Simulation summary

TaAg4 (I4/m)
functional: HSE
V/N: 17 A^3/atom

Al3B3N3SbP2 (P31m)
functional: GGA-PBEsol
electron band mass: 0.28 mₑ

InGa2Sb3 (Cc), Ti substituting for Ga (site 1 of 2), 1 in 12
functional: r²SCAN
computed widest band gap in the vicinity of the Fermi level: 0.268 eV
computed energy gap between occupied and unoccupied states: 0.268 eV

Y6GeTe3Se2 (C2/m), (010) surface, 18.6 Å film
functional: SevenNet-0 (machine-learned potential)
surface energy per unit area: 0.6 J/m^2

Y6RhIn2 (P-62m)
functional: r²SCAN
a: 8.645 Å
unit-cell edge length c: 3.891 Å

Pt4Cu3 (I4/mmm), Ga substituting for Pt (site 1 of 2), 1 in 20
functional: r²SCAN
a: 2.740 Å
unit-cell edge length c: 25.49 Å
doped-site bond distance d_avg, averaged over the 12 nearest neighbours: 2.709 Å
volumetric strain based on volume per atom: -0.155 %

In4Ga2Te3Se3 (Cm), As_Te (next to 2 Ga and 1 In), 1 in 9
functional: rVV10
substitution energy E_sub: 0.8 eV

Ba3Se2Po (10-10) surface (P-3m1), 12.3 Å film
functional: HSE
valence band maximum below the vacuum level: 4.2 eV

Sn2ZrF8 (C2/m)
functional: HSE
computed band gap: 5.0 eV

ScGe (I41/amd), (001) surface, 10.0 Å film
functional: r²SCAN
surface energy per unit area: 1.1 J/m^2

Tl3BS3 (P21/m), As substituting for S (site 2 of 2), 1 in 12
functional: LDA
remark: doubtful: it includes the strain energy of another functional's geometry
substitution energy E_sub: 2.4 eV

CoAl2TeO8 (010) surface (Cmmm), 9.5 Å film
functional: r²SCAN
net spin moment: 0.1 μB/atom